First-principles data

Cu$_2$Al$_3$ in P$\bar{3}$m1, trigonal, single-crystalline, (10$\bar{1}$0) top surface, I ∥ [$\bar{1}$2$\bar{1}$0], specularity parameter p = 0 at all surfaces | r2SCAN + a Boltzmann size-effect model (remark: not checked against measurements; its bulk resistivity comes from a calculation that missed its lab check) | resistivity at 295 K for a film thickness of 5 nm: 19.0 micro-ohm cm | resistivity at 295 K for a film thickness of 10 nm: 12.9 micro-ohm cm | resistivity at 295 K for a film thickness of 20 nm: 9.49 micro-ohm cm
hexagonal rhenium diboride in P6$_3$/mmc, hexagonal, single-crystalline, (10$\bar{1}$0) top surface, I ∥ [$\bar{1}$2$\bar{1}$0], specularity parameter p = 0 at all surfaces | r2SCAN + a Boltzmann size-effect model (remark: not checked against measurements; its bulk resistivity comes from a calculation that missed its lab check) | resistivity at 295 K for a film thickness of 5 nm: 29.2 micro-ohm cm | resistivity at 295 K for a film thickness of 10 nm: 21.1 micro-ohm cm | resistivity at 295 K for a film thickness of 20 nm: 16.7 micro-ohm cm
half-Heusler MgPdSb, no grain boundaries, completely diffuse surface scattering, orientation average | RPBE + a Boltzmann size-effect model (remark: not checked against measurements; its bulk resistivity comes from a calculation that missed its lab check) | resistivity at 295 K for a film thickness of 5 nm: 23.6 micro-ohm cm | resistivity at 295 K for a film thickness of 10 nm: 18.0 micro-ohm cm | resistivity at 295 K for a film thickness of 20 nm: 15.0 micro-ohm cm | resistivity at 295 K for a film thickness of 50 nm: 13.3 micro-ohm cm
fluorite-type PtIn$_2$, single-crystalline, (001) top surface, I ∥ [110], specularity parameter p = 0 at all surfaces | r2SCAN + a Boltzmann size-effect model (remark: not checked against measurements; its bulk resistivity comes from a calculation that missed its lab check) | resistivity at 295 K for a film thickness of 5 nm: 15.3 micro-ohm cm | resistivity at 295 K for a film thickness of 10 nm: 10.9 micro-ohm cm | resistivity at 295 K for a film thickness of 20 nm: 8.36 micro-ohm cm
o-ScRuSi, no grain boundaries, completely diffuse surface scattering, orientation average | RPBE + a Boltzmann size-effect model (remark: not checked against measurements; its bulk resistivity comes from a calculation that missed its lab check) | resistivity at 295 K for a film thickness of 5 nm: 102 micro-ohm cm | resistivity at 295 K for a film thickness of 10 nm: 93.9 micro-ohm cm | resistivity at 295 K for a film thickness of 20 nm: 89.9 micro-ohm cm | resistivity at 295 K for a film thickness of 50 nm: 87.7 micro-ohm cm
WAlB in Cmcm, averaged over orientations, single crystal with fully diffuse surfaces | r2SCAN + a Boltzmann size-effect model (remark: not checked against measurements; its bulk resistivity comes from a calculation that missed its lab check) | resistivity at 295 K for a film thickness of 5 nm: 62.7 micro-ohm cm | resistivity at 295 K for a film thickness of 10 nm: 46.8 micro-ohm cm | resistivity at 295 K for a film thickness of 20 nm: 38.1 micro-ohm cm | resistivity at 295 K for a film thickness of 50 nm: 32.8 micro-ohm cm
B32 LiZn, single-crystalline, (110) top surface, I ∥ [1$\bar{1}$0], specularity parameter p = 0 at all surfaces | r2SCAN + a Boltzmann size-effect model (remark: not checked against measurements; its bulk resistivity comes from a calculation that missed its lab check) | resistivity at 295 K for a film thickness of 5 nm: 13.6 micro-ohm cm | resistivity at 295 K for a film thickness of 10 nm: 10.7 micro-ohm cm | resistivity at 295 K for a film thickness of 20 nm: 8.97 micro-ohm cm
rock-salt TaC in Fm-3m, (001) top surface, current along [110], single crystal with fully diffuse surfaces | r2SCAN + a Boltzmann size-effect model (remark: not checked against measurements; its bulk resistivity comes from a calculation that missed its lab check; the phonons aren't converged) | resistivity at 295 K for a film thickness of 5 nm: 25.3 micro-ohm cm | resistivity at 295 K for a film thickness of 10 nm: 23.1 micro-ohm cm | resistivity at 295 K for a film thickness of 20 nm: 22.0 micro-ohm cm
L10 PdZn in P4/mmm, (100) top surface, current along [010], single crystal with fully diffuse surfaces | r2SCAN + a Boltzmann size-effect model (remark: not checked against measurements; its bulk resistivity comes from a calculation that missed its lab check) | resistivity at 295 K for a film thickness of 5 nm: 26.3 micro-ohm cm | resistivity at 295 K for a film thickness of 10 nm: 16.0 micro-ohm cm | resistivity at 295 K for a film thickness of 20 nm: 10.4 micro-ohm cm
Pd$_5$ZnP in P4/mmm, tetragonal, no grain boundaries, completely diffuse surface scattering, orientation average | RPBE + a Boltzmann size-effect model (remark: not checked against measurements; its bulk resistivity comes from a calculation that missed its lab check) | resistivity at 295 K for a film thickness of 5 nm: 29.9 micro-ohm cm | resistivity at 295 K for a film thickness of 10 nm: 22.2 micro-ohm cm | resistivity at 295 K for a film thickness of 20 nm: 18.0 micro-ohm cm | resistivity at 295 K for a film thickness of 50 nm: 15.4 micro-ohm cm
FeB-type titanium monoboride, J ⟂ [010] within the (101) surface plane, single crystal, Fuchs-Sondheimer-type diffuse surfaces with p = 0 | r2SCAN + a Boltzmann size-effect model (remark: not checked against measurements; its bulk resistivity comes from a calculation that missed its lab check) | resistivity at 295 K for a film thickness of 5 nm: 38.7 micro-ohm cm | resistivity at 295 K for a film thickness of 10 nm: 31.6 micro-ohm cm | resistivity at 295 K for a film thickness of 20 nm: 28.0 micro-ohm cm
CaCu5-type LaCu$_5$ in P6/mmm, hexagonal, single-crystalline, (0001) top surface, I ∥ [11$\bar{2}$0], specularity parameter p = 0 at all surfaces | r2SCAN + a Boltzmann size-effect model (remark: not checked against measurements; its bulk resistivity comes from a calculation that missed its lab check; the phonons aren't converged) | resistivity at 295 K for a film thickness of 5 nm: 44.7 micro-ohm cm | resistivity at 295 K for a film thickness of 10 nm: 39.3 micro-ohm cm | resistivity at 295 K for a film thickness of 20 nm: 36.4 micro-ohm cm
RhZn in Pm$\bar{3}$m, cubic, J ⟂ [001] within the (110) surface plane, single crystal, Fuchs-Sondheimer-type diffuse surfaces with p = 0 | r2SCAN + a Boltzmann size-effect model (remark: not checked against measurements; its bulk resistivity comes from a calculation that missed its lab check) | resistivity at 295 K for a film thickness of 5 nm: 9.66 micro-ohm cm | resistivity at 295 K for a film thickness of 10 nm: 7.13 micro-ohm cm | resistivity at 295 K for a film thickness of 20 nm: 5.75 micro-ohm cm
MoNi3 in Pmmn, averaged over orientations, single crystal with fully diffuse surfaces, with the a axis shorter than b | PBEsol + a Boltzmann size-effect model (remark: not checked against measurements; its bulk resistivity comes from a calculation that missed its lab check) | resistivity at 295 K for a film thickness of 5 nm: 58.2 micro-ohm cm | resistivity at 295 K for a film thickness of 10 nm: 47.0 micro-ohm cm | resistivity at 295 K for a film thickness of 20 nm: 41.5 micro-ohm cm | resistivity at 295 K for a film thickness of 50 nm: 38.4 micro-ohm cm
Au$_2$Be in I4/mmm, tetragonal, single-crystalline, (001) top surface, I ∥ [100], specularity parameter p = 0 at all surfaces | r2SCAN + a Boltzmann size-effect model (remark: not checked against measurements; its bulk resistivity comes from a calculation that missed its lab check) | resistivity at 295 K for a film thickness of 5 nm: 15.4 micro-ohm cm | resistivity at 295 K for a film thickness of 10 nm: 11.9 micro-ohm cm | resistivity at 295 K for a film thickness of 20 nm: 9.96 micro-ohm cm
YPd$_2$Si$_2$ in I4/mmm, tetragonal, J ⟂ [010] within the (101) surface plane, single crystal, Fuchs-Sondheimer-type diffuse surfaces with p = 0 | r2SCAN + a Boltzmann size-effect model (remark: not checked against measurements; its bulk resistivity comes from a calculation that missed its lab check) | resistivity at 295 K for a film thickness of 5 nm: 17.8 micro-ohm cm | resistivity at 295 K for a film thickness of 10 nm: 14.0 micro-ohm cm | resistivity at 295 K for a film thickness of 20 nm: 12.1 micro-ohm cm